DFT results

With MACE-MPA-0 (machine-learned potential), we obtain for intermetallic Ca2RhPt3 (space group R-3m, rhombohedral) a lowest optical phonon at the zone centre (negative if imaginary) of 74.67 cm⁻¹.

Calculations on InB3N4 (space group Amm2, orthorhombic) with PET-OMat-S (machine-learned potential) yield a lowest optical phonon at the zone centre (negative if imaginary) of 68.23 cm⁻¹.

With PBEsol, we obtain for Ba2PBr (space group R-3m) a lowest optical phonon at the zone centre (negative if imaginary) of 66.97 cm⁻¹.

Calculations on Np (space group P4/nmm) (+2.4% biaxial strain in the (001) plane) with PBEsol yield a lowest optical phonon at the zone centre (negative if imaginary) of 63.13 cm⁻¹.

Calculations on intermetallic Ta5Ti3 (space group Im-3m, cubic) with PET-OMat-S (machine-learned potential) yield a lowest optical phonon at the zone centre (negative if imaginary) of -53.01 cm⁻¹.

Calculations on TiNbNi2Cd2 (space group P-3m1) with PET-OMat-S (machine-learned potential) yield a lowest optical phonon at the zone centre (negative if imaginary) of 66.50 cm⁻¹.

With rVV10, we obtain for C12H14MnN4O14 (space group P-1, triclinic) a lowest optical phonon at the zone centre (negative if imaginary) of 53.61 cm⁻¹.

Calculations on intermetallic Nb5Pb (space group Cmmm, orthorhombic) with HSE06 yield a lowest optical phonon at the zone centre (negative if imaginary) of 88.23 cm⁻¹.

With HSE06, we obtain for H8Zn3P2O12 (space group P2_1/c, monoclinic) a lowest optical phonon at the zone centre (negative if imaginary) of 60.99 cm⁻¹.

Calculations on Ge3Si2C (space group P3m1, trigonal) with SevenNet-0 (machine-learned potential) (remark: doubtful: it relaxed to a cell whose proportions differ from the given one's by over 8%) yield a lowest optical phonon at the zone centre (negative if imaginary) of 55.48 cm⁻¹.

Calculations on intermetallic Fe4Ni (space group I4/m, tetragonal) with SevenNet-l3i5 (machine-learned potential) yield a lowest optical phonon at the zone centre (negative if imaginary) of 119.8 cm⁻¹.

With PET-OMAD-S (machine-learned potential), we obtain for Ag4WO5 (silver tungsten oxide) (space group I4/m, tetragonal) a lowest optical phonon at the zone centre (negative if imaginary) of -89.18 cm⁻¹.

With PET-OMat-S (machine-learned potential), we obtain for intermetallic Ti3Co5Al4 (space group Pmm2, orthorhombic) a lowest optical phonon at the zone centre (negative if imaginary) of -33.86 cm⁻¹.

Calculations on Sc2S2Te (space group P-3m1, trigonal) with r2SCAN yield a lowest optical phonon at the zone centre (negative if imaginary) of 77.28 cm⁻¹.

Calculations on C29H23OP (space group Cc, monoclinic) with PET-OMAD-S+D3(BJ) (machine-learned potential) (remark: doubtful: the cell isn't fully relaxed) yield a lowest optical phonon at the zone centre (negative if imaginary) of 27.13 cm⁻¹.

Calculations on intermetallic CdPtPd2 (space group P4/mmm, tetragonal) with PBEsol yield a lowest optical phonon at the zone centre (negative if imaginary) of 120.1 cm⁻¹.

With SevenNet-l3i5 (machine-learned potential), we obtain for Ba2CaRu3O9 (barium calcium ruthenium oxide) (space group R-3m, rhombohedral) a lowest optical phonon at the zone centre (negative if imaginary) of -186.5 cm⁻¹.

Calculations on InMnGaF6 (indium manganese gallium fluoride) (space group P312, trigonal) with LDA yield a lowest optical phonon at the zone centre (negative if imaginary) of 60.03 cm⁻¹.

With PET-OMat-S (machine-learned potential), we obtain for intermetallic YPt2Zn3 (space group P6/mmm, hexagonal) a lowest optical phonon at the zone centre (negative if imaginary) of 64.00 cm⁻¹.

Calculations on Cu2MoTe4 (copper molybdenum telluride) (space group I-42m, tetragonal) with rev-vdW-DF2 yield a lowest optical phonon at the zone centre (negative if imaginary) of 59.30 cm⁻¹.

Calculations on intermetallic Y2Ga3 (space group Cmcm, orthorhombic) with PET-OMat-S (machine-learned potential) yield a lowest optical phonon at the zone centre (negative if imaginary) of 46.20 cm⁻¹.

With PBEsol, we obtain for Mg6TiO8 (space group Fm-3m) (+1% uniaxial strain along [001]) a lowest optical phonon at the zone centre (negative if imaginary) of 184.5 cm⁻¹.

With vdW-DF, we obtain for NiAl3 (space group Pmmm) (-1.6% biaxial strain in the (001) plane) a lowest optical phonon at the zone centre (negative if imaginary) of 105.9 cm⁻¹.

Calculations on GaSbO4 (space group P2/c, monoclinic) with PET-OMAD-S (machine-learned potential) yield a lowest optical phonon at the zone centre (negative if imaginary) of 154.8 cm⁻¹.